r2SCAN+rVV10 gives initially bare rutile SnO2(110), after replacing 0.8 O per nm² by S (1.29 nm² cell) (remark: sensitive to the slab's thickness) a ⟨q_Bader⟩ before modification, surface Sn sites taking up 1 added S of 2.57 e, a mean net atomic charge (Bader) after modification, surface Sn with 1 added S neighbours of 2.40 e, a pre-modification average Sn–O back-bond distance (bonds that remain unbroken) at surface Sn sites that bind 1 added S of 2.104 Å and an average backbond length to O after the modification for surface Sn bound to 1 of the added S (intact backbonds only) of 2.102 Å. r2SCAN+rVV10 predicts that OH/H2O-terminated GaN(0001) (3:1, one ligand on every top Ga) after HF adsorption at 5.7 nm⁻² (1.05 nm² cell) (remark: a rebuilt layer, which a real surface needn't reach; the polar slab has an unscreened field; the starting surface has a lower form) has a pre-modification mean Bader charge, lifted surface N bonded to 3 added H of -1.66 e, an average Bader charge after modification on lifted surface N bonded to 3 added H of -1.14 e, an average length of the intact N–Ga back bonds before surface modification (lifted surface N bonded to 3 added H) of 1.945 Å and an avg. N–Ga backbond length, post-modification (intact bonds only, raised surface N with 3 added H attached) of 2.048 Å. r2SCAN+rVV10 predicts that F-adsorbed Au(100) (θ = 23.8 F/nm², initially adsorbate-free surface) (1.34 nm² cell) (remark: a rebuilt layer, which a real surface needn't reach) has a pre-modification mean Bader charge, lifted surface Au bonded to 4 added F of -0.05 e, an average Bader charge after modification on lifted surface Au bonded to 4 added F of 1.54 e, a mean length before the modification step of the back bonds to gold that remain intact, at a lifted surface gold atom bonded to 4 of the added fluorine atoms of 2.900 Å and an average length of the intact Au–Au back bonds after surface modification, for a lifted surface Au bonded to 4 added F of 3.587 Å. r2SCAN+rVV10 gives the clean NiAl(110) surface after uptake of 13.0 S atoms/nm² (0.92 nm² cell) (remark: a rebuilt layer, which a real surface needn't reach; r2SCAN+rVV10's magnetism here may be an artefact) a ⟨q_Bader⟩ before modification, surface Ni sites taking up 1 added S of -1.77 e, a mean net atomic charge (Bader) after modification, surface Ni with 1 added S neighbours of -0.99 e, a pre-modification average Ni–Al back-bond distance (bonds that remain unbroken) at surface Ni sites that bind 1 added S of 2.465 Å and an average backbond length to Al after the modification for surface Ni bound to 1 of the added S (intact backbonds only) of 2.521 Å.